monoclinic SnCSi6 [Pm, #6] / DFT (LDA) (remark: doubtful: the cell and its end members may not have kept one structure) / E_mix (ref. SnSi3 and CSi3, both P21/m) -224.3 meV per atom